First-principles data

* surface-fluorinated β-Ga2O3(010), 11.6 F nm⁻², ligand transfer F* + TiCl4 → Cl* + TiFCl3, which hands Cl to a top Ga atom (originally bonded to 3 F and 2 O), simulation cell with a 1.37 nm² cross-section parallel to the surface: rev-vdW-DF2//r²SCAN+rVV10 (remark: r2SCAN+rVV10 missed its lab check on barriers; a higher saddle may lie on the way; a lower path may exist; a more strongly bound state lies off this path; the saddle may be that of another motion; the surface is metastable, as it has a lower form) max_(i<j) (Ej − Ei) along the reaction path, including desorption 0.88 eV
* Al(CH3)2Cl2* → Al(CH3)2Cl* + Cl* over the clean Al-terminated D023-ZrAl3(110) surface: rev-vdW-DF2 (remark: this method missed its lab check) energy barrier for the surface reaction from the adsorbed initial state 0.47 eV
* ordered In0.25Al0.75As in P-43m, Fe_{In}, ordered alloy, under the most favorable growth conditions for the defect, Δμ_Fe = 0 eV and Δμ_In = -0.56 eV relative to the elemental phases: r²SCAN with HSE06 band edges (remark: not converged with the cell's size; not checked against measurements) formation energy at the VBM for charge state +1 1.11 eV
* the gas-phase ligand exchange Sb(N(CH3)2)3 + BH3 → SbH(N(CH3)2)2 + BH2N(CH3)2: PBE0-D3(BJ)//ωB97X-D3(BJ) (remark: not checked against measurements) enthalpy of reaction at 298 K -157.6 kJ/mol
* monoclinic hafnium(IV) oxide, nearest-neighbor Ti_{Hf}–Si_{Hf} pair, charge -1, C1 symmetry, local vibrational mode: the 3rd highest of 3, mainly a stretch of O-Si: PBEsol at r²SCAN's lattice (remark: its lab check passed, but had no case like this; may lie within the host's longitudinal optical band) harmonic vibrational wavenumber 822 cm^-1
* (0001)-oriented wurtzite Al0.67Sc0.33N between short-circuited titanium-terminated TiN(111) electrodes, 8 cation planes thick, ordered alloy with zigzag chains of the rarer cation, rock-salt TiN strained to fit the film, single domain, with 1/3 O added for each outermost cation at its top interface, polarized away from the top interface, at the interface that the polarization points away from: r²SCAN+rVV10 (remark: not checked against measurements; the electrode is strained by up to 5.6%; an interface reacted; the film reconstructed here) z(outermost O) − z(outermost cations) in the film (z pointing outward) 0.98 Å
* Pd-substituted Mo(100) (one host atom replaced in the top layer): RPBE on rescaled rev-vdW-DF2 geometries (remark: the same calculation in rev-vdW-DF2 missed its lab check on pure metals) substitution energy of Pd for Mo relative to bulk Pd and bulk Mo -1.27 eV, E_segr from a like site at 4.6 Å depth to this site (negative if exothermic) -2.11 eV
* gas-phase dissociation Pd(NH2)(acac)⁺ → Pd(acac) + NH2⁺, acac: acetylacetonato: ωB97M-V//ωB97X-D3(BJ) (remark: not checked against measurements) energy of dissociation at 0 K 5.63 eV
* iridium (100) surface, bare before adsorption, with 20.4 × 10¹⁴ O atoms/cm² adsorbed, reaction H2O(g) → O(surface) + H2(g), simulation cell with a 1.18 nm² cross-section parallel to the surface: RPBE//r²SCAN+rVV10 (remark: r2SCAN+rVV10 missed its lab check; a rebuilt layer, which a real surface needn't reach; r2SCAN+rVV10's magnetism here may be an artefact; this coverage is unstable against its neighbours, or a lower structure was missed) avg. reaction energy, zero to current coverage 1.50 eV
* bare hexagonal La2O3(0001), top La atom (originally bonded to 6 O) carrying 1 tfac (the surface has 1 H on its O atoms; tfac = trifluoroacetylacetonate), 1.20 nm² cell: r²SCAN+rVV10 atomic charge of La from Bader analysis 2.10 e, summed ligand Bader charge -0.87 e, distance the La atom is displaced outwards -0.02 Å, shortest La–surface bond length 2.31 Å, CN of La to the surface (remaining bonds, excluding ligands) 6
* H3PO4-induced splitting of Ga(OH)2(H2O)-PH2 (GaP model cluster) at its Ga–P bond under aqueous conditions, no additional explicit H2O molecules, 1 mol/L etchant, path in which the incoming group first binds to the metal: LC-ωPBE-D3(BJ)/SMD//B3LYP-D4 (remark: this method missed its lab check; no saddle was found, so a constrained structure stands in for it; in ωB97M-V/SMD it lies below a neighboring minimum, so is no barrier from that side; includes the metal's uptake of water; the metal may hold too few waters) Gibbs free energy change from the isolated reactants to transition state 3 (gallium–phosphorus bond scission) at 25 °C -29.5 kJ/mol
* gaseous GeCl2(SMe2), name: dichloro(dimethyl sulfide)germanium: G0W0@ωB97X-D3(BJ)//ωB97X-D3(BJ) binding energy of the occupied level numbered 7 from the HOMO, degenerate sets counted once 13.0 eV, binding energy of the occupied level numbered 8 from the HOMO, degenerate sets counted once 13.9 eV, binding energy of the occupied level numbered 9 from the HOMO, degenerate sets counted once 15.3 eV, binding energy of the occupied level numbered 10 from the HOMO, degenerate sets counted once 15.7 eV, binding energy of the occupied level numbered 11 from the HOMO, degenerate sets counted once 15.9 eV, binding energy of the occupied level numbered 12 from the HOMO, degenerate sets counted once 16.3 eV
* OsAl in Pm-3m, vacancy-mediated migration of manganese, substitutional on the Os site, paired with V_Os: RPBE on r²SCAN geometries (remark: the same calculation in r2SCAN missed its lab check; an upper bound) Ea for diffusion at constant cv 2.71 eV
* a-Al2O3 with 7.2 F/nm², ligand transfer F* + GeCl4 → Cl* + GeFCl3, which hands Cl to a top Al atom (originally bonded to 2 O and 2 F), simulation cell with a 1.11 nm² cross-section parallel to the surface: RPBE//r²SCAN+rVV10 (remark: r2SCAN+rVV10 missed its lab check on barriers; a lower path may exist; one patch of a glass that a learned potential made; the surface is metastable, as it has a lower form) intrinsic activation energy (relative to the adsorbed reactant) 0.83 eV, ETS relative to the separated reactants 1.04 eV, reverse barrier from the adsorbed products 0.37 eV, max_(i<j) (Ej − Ei) along the reaction path, including desorption 1.04 eV
* initially bare diamond(100), with symmetric dimers (2×1), after adsorbing 4.0 HCl per nm², simulation cell with a 1.01 nm² cross-section parallel to the surface: HSE06//r²SCAN+rVV10 (remark: r2SCAN+rVV10 missed its lab check on level shifts; r2SCAN+rVV10's magnetism here may be an artefact) valence band maximum of the slab's upper half relative to vacuum -6.68 eV, E_LUMO − E_vac for the upper half of the slab -3.24 eV
* the aqueous cleavage of the Si-Si bond of SiF2-Si on an edge of a ten-atom cage cut from silicon and capped with H, as on a (100) face (a cluster model of silicon) by NH2O⁻, 3 further explicit waters, etchant at 1 mol/L, associative path: r²SCAN-D4/SMD//B3LYP-D4 (remark: this method missed its lab check) G(product complex) − G(separated reactants) at 25 °C -133.3 kJ/mol
* gaseous OsO2F2, name: difluorodioxoosmium: binary-encounter-Bethe (BEB) theory on G0W0 levels//ωB97X-D3(BJ) (remark: not checked against measurements) peak value of the total electron ionisation cross-section Q_ion 9.74 Å², electron energy at the peak of the ionisation cross section 104 eV
* lone B ad-atom on Fe(100): RPBE nearest-neighbour distance to Fe at the saddle point for the most facile hop 1.90 Å, vertical distance above the clean surface's outermost atom at the saddle of the minimum-barrier hop 0.22 Å, Bader partial charge at the lowest-barrier hop's transition state -0.49 e, adatom local spin magnetic moment, magnitude, by Hirshfeld analysis at the saddle of the minimum-barrier hop 0.15 μ_B
* otherwise H-covered Ge(001)-2×1, reaction CH3* + H* → CH4(g) (recombinative desorption) at neighbouring atoms of two dimers in one row (Ge-CH3 and Sn-H), 2.56 nm² cell: HSE06-D3(BJ)//r²SCAN+rVV10 (remark: r2SCAN+rVV10 missed its lab check on barriers) E_act 2.36 eV, reverse barrier from the adsorbed products 1.65 eV
* NH2* → NH* + H* step on the (001) face of Al/Cu-terminated η2-CuAl, indexed with b < c < a: rev-vdW-DF2 (remark: this method missed its lab check) energy barrier for the surface reaction from the adsorbed initial state 1.53 eV
* O adatom on clean wz-ZnO(10-10), single-adatom limit: transition-state theory on r²SCAN+rVV10 (remark: this method missed its lab check on barriers; the search for paths was incomplete; assumes that the spin changes freely along the path) hop frequency per pathway in the second easiest direction at 25 °C 99 s⁻¹, hop frequency per pathway in the second easiest direction at 100 °C 21000 s⁻¹, hop frequency per pathway in the second easiest direction at 250 °C 1e+07 s⁻¹, hop frequency per pathway in the second easiest direction at 400 °C 3.1e+08 s⁻¹
* β-Si3N4 in P63/m, Hf on Si's site next to a vacancy of N, on the N site with 3 Si neighbours at a mean 1.73 Å, net spin 0 μB at charge +1 and 1 μB at charge 0: r2SCAN (remark: such energies were too low in their lab check) vertical transition energy for radiative electron capture, initial charge state +1 2.63 eV, vertical photoionisation energy for electron release from charge state 0 4.22 eV, classical (Franck-Condon) emission energy for radiative hole capture at charge 0 0.77 eV, vertical photoionisation energy for hole release from charge state +1 2.36 eV
* hydroxylated (101) face of α-cristobalite SiO2 with 4.9 OH nm⁻² present as single silanols, band of the Si-O stretch of O bonded to Hf and Si (mixed with the Hf-O stretch of O bonded to Hf and Si; one mode per cell) at the reacting site before the step O-Hf(NEtMe)(OH)2* + H2O → O-Hf(OH)3* + HNEtMe (earlier: Hf(NEtMe)4 binds at O-H and loses NEtMe as HNEtMe, then H2O replaces the grafted group's NEtMe with OH, releasing HNEtMe (twice)), cell covering 1.6 square nanometres: PBEsol average interatomic distance in the bonds that stretch 1.615 Å
* HF-induced Si–Si bond scission in the silicon model cluster Si(OH)3–SiH2F in the aqueous phase, 1 M etchant, 3 more waters treated explicitly, associative channel, distinct from the lowest-lying path found: ωB97M-V/SMD//B3LYP-D4 (remark: this method missed its lab check) largest free energy barrier at 25 °C measured from the reactants or any preceding minimum 74.2 kJ/mol
* GaSb (F-43m) with Hg on 3.12% of the Ga sites (5.5×10²⁰ cm⁻³), periodic array of neutral dopants, at the undoped r2SCAN+rVV10 lattice, no spin-orbit coupling: TASK on r²SCAN geometries (remark: not checked against measurements) free holes per dopant 1
* amorphous In-Ga-Zn-O (In:Ga:Zn = 3:1:1), In atom (bonded to 5 O; 2.06 Å from the defect) at an O vacancy (charge +2; the missing O was bonded to 1 In, 1 Ga and 1 Zn; nearest metals In at 2.1 Å, Ga at 2.1 Å, Zn at 2.4 Å, In at 3.2 Å and Ga at 3.3 Å): LAK on r²SCAN geometries (remark: such values missed their lab check, which had only other elements; a learned potential made the glass) ¹¹⁵In C_Q 133 MHz
* zinc-blende Si0.5Ge0.5, nearest-neighbor Sb_{Si}–P_{Ge} pair, an ordered alloy, charge +1, spin 1/2, about C3v symmetry, nucleus: Ge with 4 Si at 2.39 to 2.40 Å, 8.19 Å from the atom with the most spin, mean of 3 alike: r²SCAN on HSE06 geometries net spin within the atom's Voronoi cell 0.014 electrons
* F on O's site in amorphous In-Ga-Zn oxide (In:Ga:Zn = 1:4:1), at an O site originally bonded to Ga at 1.82 Å, Ga at 1.83 Å, Zn at 2.02 Å, Fermi level at the conduction band minimum, against ½F2 and ½O2: r2SCAN (remark: a learned potential made the glass; not checked against measurements; one site in one model; it settled at another place or with other bonds; includes a lasting rearrangement of the glass) defect formation energy E^f[X^q] for q = +1 -0.74 eV
* amorphous In-Ga-Zn-O (In:Ga:Zn = 2:1:2), O atom (neighbours Ga at 1.93 Å (which has 3 O), In at 2.06 Å (5 O), In at 2.08 Å (4 O); 2.99 Å from the defect) at an O vacancy (charge 0; the missing O was bonded to 1 In, 1 Ga and 1 Zn; nearest metals Ga at 1.7 Å, Zn at 1.8 Å, Zn at 2.6 Å, In at 2.9 Å and Ga at 3.7 Å), 1 eV broadening, energies calibrated against the measured ZnO peak: r²SCAN with half a core hole (remark: not checked against measurements; a learned potential made the glass) O K-edge absorption cross section at the 1st of 2 peaks 1.07 Mb, O K-edge XAS peak cross-section (peak 2 of 2) 0.85 Mb
* V2AlC (vanadium aluminium carbide) in P63/mmc, Zn_{Al}: PBEsol on r²SCAN geometries (remark: not checked against measurements) solution energy of Zn relative to bulk Zn and bulk Al 0.49 eV
* the reaction SiH2I2* → SiHI2* + H* on Si-terminated NbSi2(10-12) precovered with 9.1 Cl per nm², 1.53 nm² cell: rev-vdW-DF2 (remark: this method missed its lab check on clean surfaces' barriers; the layer has a lower arrangement that the search missed; the surface itself rearranges; counts from the reactant's rearranged layer; the top may be too high, as its layer is in a higher form than the reactant's; the search may have missed a lower arrangement of the layer; may include a further rebuilding of the surface) transition-state energy referenced to the vapor-phase reactant 1.48 eV
* third TS of H2PO4⁻-induced Si–N bond scission in aqueous Si(NHSiH3)2(NH2)-NHSiH3 (a molecular model of silicon nitride), 3 further explicit waters, etchant at 1 mol/L, associative path; at this point: Si-N breaks: B3LYP-D4/C-PCM distance between the central Si and the leaving N 2.532 Å, magnitude of the imaginary vibrational frequency 142 cm^-1